Calculations on Ga substituting for Al next to an Al vacancy defect in wurtzite aluminium nitride (space group P63mc) (overall spin moment 3 μB when the defect charge is 0, 2 μB when it is -1) with DD-r2SCAN (remark: the carrier changes its orbital on the way; from an extrapolated curve; such barriers missed their lab check, and real ones can be far lower) yield a classical hole-capture energy barrier from the crossing of the configuration-coordinate curves, initial charge -1 of 2.27 eV.
With r2SCAN+rVV10, we obtain for the band of the O-H stretch of OH bonded to two Al (mixed with the O-H stretch of weakly hydrogen-bonded OH bonded to two Al; one mode per cell) at the reacting site before the step O-H* + (O)2MoF4* → (O)3MoF3* + HF (earlier: MoF6 binds at O-H and loses F as HF, then the grafted group loses F as HF to another O-H) on hydroxylated α-Al2O3(0001) surface with 15.3 bridging OH groups per nm² (1.4 nm² supercell) (remark: not checked against measurements) an IR intensity per cell with the field normal to the surface of 2.3 km/mol.